{"compound": "gas-phase unimolecular decomposition of the Ru(CO)₃(PF₃) cation to the Ru(CO)₂(PF₃) cation and neutral CO", "method": "ωB97M-V//ωB97X-D3(BJ)", "remark": "not checked against measurements; far from the other functionals", "dissociation energy (T = 0 K) [eV]": 1.54}
{"compound": "the gas-phase dissociation PH2(vinyl)⁺ → PH2 + C2H3⁺", "method": "ωB97M-V//ωB97X-D3(BJ)", "remark": "not checked against measurements", "dissociation energy (T = 0 K) [eV]": 3.22}
{"compound": "gas-phase dissociation MoCl5(NHtBu)⁺ (rearranged) → MoCl4(NHtBu) + Cl⁺", "method": "ωB97M-V//ωB97X-D3(BJ)", "remark": "not checked against measurements; the ion is at best metastable", "dissociation energy (T = 0 K) [eV]": 6.08}
{"compound": "gas-phase reaction In(OH)₃⁻ → In(OH)₂⁻ + OH", "method": "ωB97M-V//ωB97X-D3(BJ)", "remark": "not checked against measurements", "dissociation energy (T = 0 K) [eV]": 2.42}
{"compound": "gas-phase reaction WF₃(NH₂)⁻ → WF₃⁻ + NH₂", "method": "ωB97M-V//ωB97X-D3(BJ)", "remark": "not checked against measurements", "dissociation energy (T = 0 K) [eV]": 3.99}
{"compound": "cleavage of free TiOBr⁺ into TiBr and O with the charge retained on the O fragment", "method": "ωB97M-V//ωB97X-D3(BJ)", "remark": "not checked against measurements; unsure, as CCSD(T) disagrees", "dissociation energy (T = 0 K) [eV]": 12.54}
{"compound": "gas-phase dissociation BMe(PH3)⁺ (rearranged) → B(PH3)⁺ + CH3", "method": "ωB97M-V//ωB97X-D3(BJ)", "remark": "not checked against measurements; a structure keeps a stray imaginary mode", "dissociation energy (T = 0 K) [eV]": 4.72}
{"compound": "gas-phase unimolecular decomposition of the BCl(OH)₂ cation to the BCl(OH) cation and neutral OH", "method": "ωB97M-V//ωB97X-D3(BJ)", "remark": "not checked against measurements", "dissociation energy (T = 0 K) [eV]": 1.88}